Calculated properties

When atomic Co adsorbed on Co/Si-terminated CoSi(100) precovered with 12.8 Si per nm² (simulation cell of 1.17 nm² in the surface plane) is calculated with RPBE//rev-vdW-DF2 (remark: the same calculation in rev-vdW-DF2 missed its lab check on clean surfaces; the surface itself rearranges), the formation energy relative to the Co bulk phase is -0.17 eV and the change in E_ads with respect to the pristine surface (positive = less strongly bound) is -1.13 eV.

When an initially bare amorphous InGaZnO4 slab with 3.4 O/nm² removed and 2 F added in place of each (lateral cell area of 1.16 nm²) is calculated with RPBE//r²SCAN+rVV10 (remark: a rebuilt layer, which a real surface needn't reach; one patch of a glass that a learned potential made), the modification-induced vacuum level shift, measured against the potential deep inside the slab is 0.67 eV.

When diffusion of the pair of substitutional Zn and a vacancy on Al sites along the Σ5 (310)[001] symmetric tilt grain boundary in CsCl-type IrAl is calculated with PBEsol (remark: not checked against measurements), the migration barrier along [001] is 1.08 eV, the migration barrier along [1-30] is 4.16 eV, the lowest-direction migration energy relative to bulk is -1.45 eV and the migration barrier in the easiest direction minus the bulk's, plus the segregation energy is -1.18 eV.

When the V_O–Si_Ge complex in tetragonal GeO2 (charge +1, spin 1/2, about C2v symmetry, nucleus: Ge with 5 O at 1.83 to 1.90 Å, with the most spin, mean of 2 alike) is calculated with PBEsol on HSE06 geometries (remark: this charge is never the stable one), the germanium-73 quadrupole coupling constant (QCC) is 16.2 MHz and the N↑ − N↓ in the atom's Voronoi cell is 0.202 electrons.

When Mg on Zr's site next to Ti on Zr's site in monoclinic ZrO2 (P21/c) (charge -1, spin 1/2, about C1 symmetry, nucleus: Zr with 7 O at 2.06 to 2.26 Å, 2.26 Å from the atom with the most spin) is calculated with DD-PBE0 on HSE06 geometries (remark: this charge is never the stable one), the quadrupolar coupling constant of ⁹¹Zr is -31.6 MHz and the N↑ − N↓ in the atom's Voronoi cell is -0.013 electrons.

We ran r²SCAN on HSE06 geometries on Pd on Ga's site in wurtzite GaN (P63mc) (charge 0, spin 3/2, about C3v symmetry, nucleus: Pd with 4 N at 2.09 Å, part of the defect and with the most spin) (remark: transition-metal guests' couplings missed their lab check; the orbital term is left out, and may be large) and found that its axial term (A∥ − a)/2 of the hyperfine interaction with the palladium-105 nucleus is 0.15 MHz.

We ran r²SCAN+rVV10 on the band of the torsion of CH3 bonded to N (one mode per cell) at the reacting site after the step SiMe3* → SiMe2* + Me* (earlier: SiMe3(NMe2) dissociates at its bond to NMe2) on bare Al(111) (1.1 nm² cell) (remark: the product may have lower forms) and found that its proportion of the band due to the named motion is 57 %.

We ran r²SCAN on ordered Li-for-Mo substitution (1 per 16 Mo sites) in Mo (Im-3m) (Mo15Li (Pm-3m), neutral cell, [100] uniaxial tension with lateral and shear stresses relaxed) and found that its strain energy at 1% tensile strain is 1.7 meV/atom, its strain energy at 2.5% tensile strain is 10.1 meV/atom, its strain energy at 5% tensile strain is 38.1 meV/atom, its strain energy at 7.5% tensile strain is 79.7 meV/atom, its strain energy at 10% tensile strain is 131.7 meV/atom and its strain energy at 12.5% tensile strain is 190.4 meV/atom.

We ran r²SCAN+rVV10 on r²SCAN geometries on interstitially incorporated Al in amorphous GeSe (total charge +2, E_F halfway between the band edges, sample mean over cells with the metal at each cell's lowest-energy site) (remark: not checked against measurements; a learned potential made the glass; charge or spin leaves the guest in some cells) and found that its heat of solution relative to bulk Al is -0.58 eV and its solution energy with a gas-phase Al atom as reference is -4.32 eV.

We ran r²SCAN+rVV10 on a loss peak (mostly the O-H stretch of weakly hydrogen-bonded OH bonded to Si; the lower in wavenumber of 2 such) in the infrared difference spectrum (after less before, reacting groups only, field normal to the surface, 20 cm-1 line width) of the step O-SiMe3* + ZrCl4 → O-ZrCl3* + SiMe3Cl (earlier: SiMe3(NMe2) binds at O-H and loses NMe2 as HNMe2) on α-cristobalite SiO2(101) with a single-silanol density of 4.9 nm⁻² (lateral cell size 1.6 nm²) (remark: not checked against measurements; the product may have lower forms) and found that its per-cell reduction in infrared intensity I_IR, from peak height as a single-line equivalent is 15 km/mol.

When an O atom (bonded to 3 Ga; to 2 Ga without the defect; 2.72 Å from the defect) at an O vacancy with one H 3.0 Å away (charge -1; as H on metal; the missing O was bonded to 3 Ga; the metals nearest to the vacant site are Ga at 1.5 Å, Ga at 1.8 Å, Ga at 2.3 Å, Ga at 3.2 Å and Ga at 3.5 Å) in amorphous Ga2O3 is calculated with LAK on r²SCAN geometries (remark: such values missed their lab check; a learned potential made the glass; metals trap two of the electrons), the ¹⁷O quadrupole coupling constant (C_Q) is 4.18 MHz.

When the V_O–Ti_Hf complex in hafnium oxide HfO2 (Pca21) (charge +1, spin 1/2, on the O site with 4 Hf at a mean 2.18 Å, about C1 symmetry, nucleus: Ti with 6 O at 1.91 to 2.30 Å, part of the defect and with the most spin) is calculated with PBEsol on HSE06 geometries (remark: transition-metal guests' couplings missed their lab check; the electron may be partly the host's own; the orbital term is left out, and may be large), the axial component of the ⁴⁷Ti hyperfine tensor, (A∥ − a_iso)/2 is 11.4 MHz.

When the band of the C-C stretch of CH bonded to two C and Pt (mixed with the scissor of CH2 bonded to C and Ir; the lower in wavenumber of 2 such; one mode per cell) at the reacting site after the step Pt(MeCp)Me3 → C9H15Pt* + H* (Pt(MeCp)Me3 dissociates at a C-H bond of the ring's methyl) on Ir(111), with a quarter layer of O in fcc hollows (2×2) (1.0 nm² cell) is calculated with r²SCAN+rVV10 (remark: not checked against measurements; the product may have lower forms), the absolute IR intensity A per cell (E-field perpendicular to the surface) is 10 km/mol.

When the reaction Si(OH)3-OTi(OH)3 + H3PO4 (aqueous Si–O cleavage, Ti silicate cluster model) (with 3 extra explicit water molecules and 1 M etchant, via an associative route) is calculated with ωB97M-V/SMD//B3LYP-D4 (remark: this method missed its lab check; the metal has fewer neighbors than in many solids, so may react far more easily than its film; the metal may hold too few waters; forms with a further bridge, which can be much lower, were left out), the maximum Gibbs energy rise from the reactants or any minimum to a later transition state at 25 °C is 58.7 kJ/mol and the log10 of the per-bond transition state theory rate in s⁻¹ at 25 °C in 1 M etchant is 2.5.

We ran r²SCAN on a Ga atom (neighbours O at 1.83, 1.84 and 1.91 Å; H at 1.64 Å; nearest metal Zn at 3.16 Å; 1.64 Å from the defect) at interstitial H (charge -1; as H on metal; nearest metals Ga at 1.6 Å, Zn at 1.8 Å, Zn at 3.0 Å, Ga at 3.4 Å and Ga at 3.4 Å) in amorphous Ga-Zn mixed oxide with a molar Ga-to-Zn ratio of 2:1 (remark: not checked against measurements; a learned potential made the glass; usually not the lowest form at this charge; without the cell's charged background, about 0.2 eV higher per unit of positive charge; with the core hole its sign may differ) and found that its initial-state contribution to the Ga 1s binding energy shift from the average over Ga atoms in the defect-free film is -0.22 eV and its Ga 1s binding energy shift without final-state effects, relative to the same atom in the absence of the defect is -0.24 eV.

We ran r²SCAN on InGaZnO4 (R3m) with W on 6.25% of the Zn sites (7.7×10²⁰ cm⁻³) (crystal with Ga and Zn in separate layers, periodic array of neutral dopants, at the undoped r2SCAN lattice, site symmetry 3m) (remark: not checked against measurements) and found that its ⟨d_NN⟩ around W is 2.002 Å, its minimum nearest-neighbour distance of W is 1.934 Å, its longest W nearest-neighbor bond length is 2.192 Å, its W off-centering distance is 0.12 Å, its magnetic moment per dopant atom is 2.03 μB and its average first-shell distance around the replaced atom in the undoped lattice is 1.987 Å.